First-principles data

According to the study of a defect (r2SCAN+rVV10, against HSE06's band edges), a sulfur self-interstitial (S_i) in InAsS3 (space group Cmc21) has a formation energy of the defect with the Fermi level at mid-gap, under growth conditions that favour it of 0.96 eV and an interstitial E_f at EF = Eg/2 (elemental chemical potential) of 0.96 eV.
At the the study of a defect (r2SCAN, against HSE06's band edges, with one trapped carrier's self-interaction removed) level, a phosphorus atom occupying a sulfur lattice site (P_S) in Bi2O2(SO4) (space group C2/c) shows a formation energy of the defect with the Fermi level at mid-gap, under growth conditions that favour it of -0.26 eV.
At the the study of a defect (r2SCAN+rVV10, against HSE06's band edges) level, I on Te's site in NiAs-type MgTe (space group P63/mmc) shows a formation energy of the defect with the Fermi level at mid-gap, under growth conditions that favour it of -0.34 eV.
At the the study of a defect (r2SCAN+rVV10, against HSE06's band edges) level, a boron atom occupying a silicon lattice site (B_Si) in AgCuCdSiTe4 (space group I-4) shows a formation energy of the defect with the Fermi level at mid-gap, under growth conditions that favour it of 0.86 eV.
At the the study of a defect (r2SCAN, against HSE06's band edges) level, lithium in an interstitial position (Li_i) in β-Ga2O3 (space group C2/m) shows a formation energy of the defect with the Fermi level at mid-gap, under growth conditions that favour it of 0.61 eV and an interstitial E_f at EF = Eg/2 (elemental chemical potential) of -1.73 eV.
According to the study of a defect (r2SCAN, against HSE06's band edges), calcium in an interstitial position (Ca_i) in fergusonite LuNbO4 has a formation energy of the defect with the Fermi level at mid-gap, under growth conditions that favour it of 2.52 eV and an interstitial E_f at EF = Eg/2 (elemental chemical potential) of -0.19 eV.
At the the study of a defect (r2SCAN+rVV10, against HSE06's band edges) level, fluorine in an interstitial position (F_i) in Cd2Sn2SbAs3 (space group C2) shows a formation energy of the defect with the Fermi level at mid-gap, under growth conditions that favour it of 1.05 eV and an interstitial E_f at EF = Eg/2 (elemental chemical potential) of -2.64 eV.
At the the study of a defect (r2SCAN+rVV10, against HSE06's band edges) level, interstitial H in AgIn3As2Te2 (space group P-4m2) shows a formation energy of the defect with the Fermi level at mid-gap, under growth conditions that favour it of 1.44 eV.
According to the study of a defect (r2SCAN, against HSE06's band edges), a boron atom occupying a phosphorus lattice site (B_P) in β-ZnP2 has a formation energy of the defect with the Fermi level at mid-gap, under growth conditions that favour it of 1.61 eV.
At the the study of a defect (r2SCAN, against HSE06's band edges) level, an antimony atom occupying a molybdenum lattice site (Sb_Mo) in Bi28Mo2O47 (space group P1) shows a formation energy of the defect with the Fermi level at mid-gap, under growth conditions that favour it of -1.74 eV.
According to the study of a defect (r2SCAN+rVV10, against HSE06's band edges), a germanium atom occupying a tellurium lattice site (Ge_Te) in Cd3ZnTe4 (space group I-42m) has a formation energy of the defect with the Fermi level at mid-gap, under growth conditions that favour it of 1.98 eV and a formation energy of the defect on its preferred site (Fermi level at midgap, most favourable chemical potentials) of 1.98 eV.
At the the study of a defect (r2SCAN, against HSE06's band edges) level, silver in an interstitial position (Ag_i) in ZrSnO4 (space group Cmmm) shows a formation energy of the defect with the Fermi level at mid-gap, under growth conditions that favour it of 3.24 eV and an interstitial E_f at EF = Eg/2 (elemental chemical potential) of 3.24 eV.